First-principles data

AlCpCl adsorbed on Al/Ir-terminated IrAl(110) was studied in r2SCAN+rVV10//rev-vdW-DF2 (remark: the same calculation in rev-vdW-DF2 missed its lab check), where its formation energy (against Al(s), CH4(g), HCl(g) and H2(g)) equals 1.78 eV. Within ωB97X-D3(BJ), the first-order saddle point along the gas-phase oxidative-addition pathway from RhCl(PF3)2 + H2O to RhH(OH)Cl(PF3)2 (singlet PES) is found to have a magnitude of the imaginary frequency of 1031 cm-1 and a total Hirshfeld charge on the first reactant's atoms of 0.14 e. Within r²SCAN, an interstitial Tl solute atom in hydrogenated amorphous silicon carbonitride SiCN:H (39% H) (in charge state +3, EF = (E_VBM + E_CBM)/2, averaged over the most favourable site per cell) (remark: not checked against measurements; the glass is a bond-switching model) is found to have a solution energy (against bulk Tl) of 6.08 eV and a solution energy (against a free Tl atom) of 4.00 eV. free-standing wz-GaN(11-20) (bulk space group P6_3mc, thickness of 10 cation layers) (29 Å² surface cell, 1 H2O added to each of the top and bottom faces) was studied in PBEsol on r2SCAN+rVV10 geometries (remark: not checked against measurements; sensitive to the arrangement of H), where its magnitude of the difference between its faces' vacuum levels equals 0.00 eV. A surface O atom (bonded to Si, and to Si of the adsorbate; level with the adsorbate-free surface's top heavy atom) beside the adsorbed product of the step O-H* + SiMe2(NMe2)2 → O-SiMe2(NMe2)* + HNMe2 on OH-terminated α-cristobalite SiO2(101) bearing 4.9 single Si–OH groups per square nanometer (surface concentration Γ = 0.61 nm⁻²) was studied in r2SCAN+rVV10 (remark: the product may have lower forms), where its bond length O-Si equals 1.61 Å and its bond length O-Si (to the adsorbate) equals 1.64 Å. the gas-phase dissociative ionization e⁻ + TaCl3(NMe2) → TaCl2(NMe2) + Cl⁺ + 2 e⁻ was studied in ωB97M-V//ωB97X-D3(BJ) (remark: not checked against measurements; a ground state's spin is unsure; spin-contaminated), where its thermochemical threshold energy at 0 K equals 17.54 eV. dissociative electron capture by InF(NH2)2 in the gas phase giving InF(NH2) + NH2⁻ was studied in CCSD(T)//ωB97X-D3(BJ) (remark: not checked against measurements), where its thermochemical threshold energy at 0 K equals 2.30 eV. the gas-phase ion-pair formation e⁻ + AlCl2(NMe3) → AlCl2⁻ + NMe3⁺ + e⁻ was studied in ωB97M-V//ωB97X-D3(BJ) (remark: not checked against measurements), where its thermochemical threshold energy at 0 K equals 6.66 eV. MoCl5 adsorbed on a full inhibitor layer of acetylacetone (enol) (bound by Hacac + NH2* → C5H7O2* + NH3; 3.4 per nm²) on amorphous Si3N4 with surface densities of 4.3 NH2 and 4.3 NH per nm² (lateral cell area: 1.16 nm²) was studied in r2SCAN+rVV10 (remark: one patch of a glass that a learned potential made; the slab has a lower form), where its shortest distance from the molecule's Mo to an inhibitor's O equals 2.01 Å, its height of the precursor's Mo above the undisturbed layer's top heavy atom equals 1.5 Å and its net Bader charge of the adsorbed molecule equals -0.25 e. The P_O defect in m-HfO2 (O site, CN = 3 (Hf), d_avg = 2.08 Å, M = 1 μB (q = +2), 0 μB (q = +1), metastable at q = +1) was studied in DD-r2SCAN (remark: it has rearranged away from the named sites; one charge is never the lowest (negative U); such barriers missed their lab check, and real ones can be far lower), where its classical capture barrier from the configuration-coordinate curves (electron capture at charge +2) equals 1.64 eV and its Marcus capture barrier (electron capture at charge +2) equals 1.49 eV. Within rev-vdW-DF2//r2SCAN+rVV10, atomic fluorine on the bare GaP(110) surface (at an adsorbate coverage of 0.80 per square nanometre) (remark: the same calculation in r2SCAN+rVV10 missed its lab check) is found to have an adsorption energy (negative if bound) of -3.77 eV and an adsorption energy (against half a free F2 molecule) of -2.59 eV. Interstitial As in rutile MgF2 [P42/mnm] was studied in DD-RSH-CAM, where its distance from the As atom to its nearest neighbour, Mg (charge -2) equals 2.47 Å and its distance from the As atom to its nearest neighbour, Mg (charge -3) equals 2.42 Å. the exchange reaction Sn(CH3)4(g) + AlH3(g) → SnH(CH3)3(g) + AlH2(CH3)(g) was studied in transition-state theory with Eckart tunneling on PW6B95-D3(BJ)//ωB97X-D3(BJ) (remark: not checked against measurements), where its log10 of the rate constant in cm³ molecule⁻¹ s⁻¹ (100 °C, high-pressure limit) equals -15.7, its log10 of the rate constant in cm³ molecule⁻¹ s⁻¹ (200 °C, high-pressure limit) equals -15.2, its log10 of the rate constant in cm³ molecule⁻¹ s⁻¹ (300 °C, high-pressure limit) equals -14.8 and its log10 of the rate constant in cm³ molecule⁻¹ s⁻¹ (400 °C, high-pressure limit) equals -14.6. Within HSE06-D3(BJ)//r2SCAN+rVV10, the reaction B2H6(g) → BH3* + BH3* (dissociative adsorption; the two halves go to opposite ends of two neighbouring dimers) at whichever two nearby dimer atoms give the lowest path (bare Si and bare Si) on clean Si(001)-(2×1) (2.36 nm² slab cell) (remark: not checked against measurements) is found to have an adsorption energy before reaction (negative if bound) of -0.49 eV, a reaction energy (from the separated reactants to the product) of -1.12 eV and a reaction energy (from the separated reactants to the product, at the best site found) of -1.31 eV. The v_N-v_Al associate in AlN (charge +3, spin 3/2, about Cs symmetry, nucleus: Al with 4 N at 1.87 to 1.88 Å, 1.88 Å from the atom with the most spin) was studied in r2SCAN on HSE06 geometries (remark: a state with opposed spins is lower; the ground state is unsure; the isotropic part lacks core polarization), where its isotropic ²⁷Al hyperfine coupling a equals -10.7 MHz and its axial ²⁷Al hyperfine coupling b (A∥ = a + 2b) equals 0.34 MHz. An O atom (neighbours Ga at 2.05 Å (which has 6 O), Zn at 2.05 Å (5 O), Ga at 2.09 Å (4 O), In at 2.15 Å (5 O); 2.85 Å from the defect) at an O vacancy (charge 0; the missing O was bonded to 2 Ga and 1 Zn; nearest metals Ga at 1.6 Å, Zn at 1.6 Å, Ga at 1.7 Å, Zn at 3.1 Å and In at 3.3 Å) in amorphous InGaZnO4 (a-InGaZnO4) was studied in LAK with a full core hole on r2SCAN geometries (remark: such values missed their lab check; a learned potential made the glass), where its shift of the onset of the O K-edge absorption (relative to the same atom without the defect) equals -0.09 eV and its shift of the centroid of the O K-edge absorption (relative to the same atom without the defect) equals -0.09 eV. A Ga atom (bonded to 4 O; 2.80 Å from the defect) at an O vacancy (charge +2; the missing O was bonded to 1 In and 2 Ga; nearest metals Ga at 2.3 Å, In at 2.3 Å, Ga at 2.8 Å, Ga at 3.2 Å and Ga at 3.2 Å) in amorphous In-Ga-Zn oxide (In:Ga:Zn = 1:3:2) was studied in r²SCAN (remark: such values missed their lab check; a learned potential made the glass), where its quadrupole coupling C_Q of ⁷¹Ga equals -8.6 MHz and its field-gradient asymmetry η equals 0.72. Within harmonic transition-state theory on r2SCAN+rVV10//rev-vdW-DF2, the reaction Rh(C2H4)* → Rh* + C2H4* on Rh(111) (remark: the same calculation in rev-vdW-DF2 missed its lab check on barriers; the slab's lower magnetic state isn't used) is found to have a log10 of the forward rate constant in s⁻¹ (200 °C) of 7.4, a log10 of the forward rate constant in s⁻¹ (300 °C) of 8.2, a log10 of the forward rate constant in s⁻¹ (400 °C) of 8.8 and a log10 of the backward rate constant in s⁻¹ (300 °C, per site at unit coverages) of 11.1. Within scalar-relativistic Hartree-Fock, a single gas-phase pair of neutral Rb and Xe atoms (lowest-energy state found, with respect to the isolated atoms) (remark: not checked against measurements) is found to have an interaction energy (0.7 Å apart) of 1019.2 eV, an interaction energy (0.8 Å apart) of 625.6 eV, an interaction energy (0.9 Å apart) of 403.9 eV, an interaction energy (1 Å apart) of 274.2 eV, an interaction energy (1.1 Å apart) of 192.4 eV and an interaction energy (1.2 Å apart) of 137.8 eV. Within HSE06, the N_O defect in monoclinic ZrO2 (charge 0, spin 1/2, on the O site with 3 Zr at a mean 2.09 Å, about C1 symmetry, nucleus: N with 3 Zr at 2.12 to 2.20 Å, part of the defect and with the most spin) (remark: this charge is never the stable one) is found to have an isotropic ¹⁴N hyperfine coupling a of 15.6 MHz, an axial ¹⁴N hyperfine coupling b (A∥ = a + 2b) of 35.9 MHz, a quadrupole coupling eQVzz/h of ¹⁴N of 6.58 MHz, a field-gradient asymmetry η of 0.06, a net spin on the atom (in its Voronoi cell) of 0.851 electrons and a net s spin on the atom (in its PAW sphere) of 0.016 electrons. Within HSE06, rock-salt SnP [Fm-3m] (remark: not checked against measurements) is found to have a ballistic conductance per area (across the (001) plane) of 0.728 ×10¹⁵ S/m², a ballistic conductance per area (across the (110) plane) of 0.830 ×10¹⁵ S/m², a ballistic conductance per area (across the (111) plane) of 0.872 ×10¹⁵ S/m² and a ballistic conductance per area (mean over all planes) of 0.815 ×10¹⁵ S/m². An unsupported (110) film with a thickness of 0.63 nm, made of RhAl [Pm-3m] (3 atomic layers thick, top surface covered by an ordered hydrogen overlayer at 8 atoms nm⁻², T = 300 K, current ∥ [001]) was studied in RPBE on rescaled r2SCAN geometries (remark: not checked against measurements), where its ballistic conductance per width (Fermi level shifted by -0.2 eV) equals 6.14 G₀/nm, its ballistic conductance per width (Fermi level shifted by -0.1 eV) equals 5.95 G₀/nm, its ballistic conductance per width (Fermi level shifted by +0.1 eV) equals 5.91 G₀/nm and its ballistic conductance per width (Fermi level shifted by +0.2 eV) equals 5.69 G₀/nm. A Si atom (bonded to O and 3 C) of gaseous hydroxytrimethylsilane (SiMe3(OH)) (isolated molecule) was studied in RPBE ΔSCF on r2SCAN+rVV10 geometries, where its core-level Si 2p3/2 binding energy (from the vacuum level, calibrated to one measured line) equals 106.39 eV and its core-level Si 2p3/2 binding-energy shift (relative to Si bonded to 4 H in gaseous SiH4) equals -0.71 eV. Within PBEsol on r2SCAN+rVV10 geometries, tetragonal (P4mm) BaTiO3(001) sandwiched between SrO-terminated SrRuO3(001) electrodes under short-circuit conditions (17 cation layers, TiO2-terminated, -3% biaxial strain, cubic perovskite SrRuO3 strained to match the film, abrupt interfaces, single domain) (remark: not checked against measurements; sensitive to spin; carriers spilled into the film in r2SCAN+rVV10, so barriers and fields reflect a pinned band edge, not the interface) is found to have an out-of-plane electric field in the film (negative if it opposes the polarization) of -3.8 MV/cm. Sc3Rh5B2 [P4/mbm] (after r2SCAN structural relaxation) was studied in PBEsol + Boltzmann transport with a constant relaxation time (remark: the same calculation in r2SCAN missed its lab check on Hall coefficients for a constant mean free path; so anisotropic that a polycrystal's value can lie far from the mean), where its ordinary weak-field Hall coefficient at 295 K (negative if electron-like) (field along a) equals 4.19 ×10⁻¹⁰ m³/C, its ordinary weak-field Hall coefficient at 295 K (negative if electron-like) (field along c) equals 19.5 ×10⁻¹⁰ m³/C and its ordinary weak-field Hall coefficient at 295 K (negative if electron-like) (averaged over directions) equals 9.30 ×10⁻¹⁰ m³/C. Within HSE06 on r2SCAN geometries, an In atom (neighbours O at 2.08, 2.08, 2.09, 2.10 and 2.26 Å; nearest metal Ga at 3.29 Å; 6.06 Å from the defect) at an O vacancy holding one H (charge 0; as H on metal; the missing O was bonded to 2 In and 1 Ga; nearest metals Ga at 1.8 Å, In at 2.3 Å, In at 2.6 Å, In at 3.7 Å and In at 3.7 Å) in amorphous In-Ga oxide (In:Ga = 1:1) (remark: not checked against measurements; a learned potential made the glass; it may ionize in a larger cell; this method's Ga and In couplings were 30 to 70% too small in two measured radicals; the isotropic part lacks core polarization; this form is never the stable one in HSE06) is found to have an isotropic ¹¹⁵In hyperfine coupling of 91.0 MHz, a principal ¹¹⁵In hyperfine value (smallest in size) of 89.0 MHz, a principal ¹¹⁵In hyperfine value (middle in size) of 89.0 MHz and a principal ¹¹⁵In hyperfine value (largest in size) of 94.0 MHz. Within scalar-relativistic r2SCAN, a single gas-phase pair of neutral He and V atoms (lowest-energy electronic solution found, interaction potential in units of the bare nucleus–nucleus Coulomb energy) (remark: not checked against measurements) is found to have a screening function (0.05 Å apart) of 0.702, a screening function (0.07 Å apart) of 0.624, a screening function (0.1 Å apart) of 0.530, a screening function (0.125 Å apart) of 0.468, a screening function (0.15 Å apart) of 0.418 and a screening function (0.2 Å apart) of 0.340. Within optB88-vdW//rev-vdW-DF2, the reaction Mo(N(CH3)2)* → Mo(CH3NCH2)* + H* on Mo(111) (remark: this method puts whole depositions too far uphill) is found to have a reaction energy (each species adsorbed separately) of 0.04 eV. η-TiNi3 [P63/mmc] (r2SCAN structure) was studied in LAK + Boltzmann transport with a constant mean free path (remark: the same calculation in r2SCAN missed its lab check; a component's sign depends on the scattering that is assumed), where its ordinary weak-field Hall coefficient at 295 K (negative if electron-like) (field along a) equals -8.41 ×10⁻¹⁰ m³/C, its ordinary weak-field Hall coefficient at 295 K (negative if electron-like) (field along c) equals 36.0 ×10⁻¹⁰ m³/C and its ordinary weak-field Hall coefficient at 295 K (negative if electron-like) (averaged over directions) equals 6.38 ×10⁻¹⁰ m³/C. SrTl [Pm-3m] (after r2SCAN structural relaxation) was studied in GGA-PBEsol, where its mean Fermi velocity equals 8.29 ×10⁵ m/s. the gas-phase reaction Hf(CH3)2Cp2 + SiF(OH)(OSiH3)2 → Hf(OSiF(OSiH3)2)(CH3)Cp2 + CH4 (second reactant: a molecular model of a silanol beside a fluoride; surface modeled: silica) was studied in PW6B95-D3(BJ)//ωB97X-D3(BJ) (remark: not checked against measurements), where its activation enthalpy at 298 K (from separated reactants, singlet path) equals -7.8 kJ/mol. the third intermediate in the aqueous cleavage of the Si-N bond of Si(NH2)2F-N(SiH3)2 (a cluster model of silicon nitride) by water (3 further explicit waters, in pure water, associative path; at this point: adduct) was studied in B3LYP-D4/C-PCM, where its Si-N distance (bond to the leaving group) equals 1.741 Å, its Si-O distance (new bond) equals 1.635 Å and its angle between the new bond and the bond to the leaving group equals 118 degrees.